Crystal	Space group	Theory	Remark	Result
Ta	Im3̄m, cubic	r2SCAN+SOC + Boltzmann transport	-	electron-phonon resistivity ρ_e-ph at T = 295 K 14.4 μΩ·cm; electron-phonon resistivity ρ_e-ph at T = 373 K 18.4 μΩ·cm
Au₂Ca	Imma, orthorhombic	PBEsol + Boltzmann transport	the same calculation in r2SCAN missed its lab check	electron-phonon resistivity at 295 K along [100] 8.36 μΩ·cm; electrical resistivity due to phonon scattering at 295 K, current along b 15.0 μΩ·cm; electron-phonon resistivity at 295 K along [001] 11.1 μΩ·cm; phonon-limited electrical resistivity at 295 K, averaged over directions 10.9 μΩ·cm
AuNi₂Sn₄	R3̄m, rhombohedral	PBEsol + Boltzmann transport	the same calculation in r2SCAN missed its lab check	electron-phonon resistivity at 295 K along [100] 8.45 μΩ·cm; electron-phonon resistivity at 295 K along [001] 18.8 μΩ·cm; phonon-limited electrical resistivity at 295 K, averaged over directions 10.4 μΩ·cm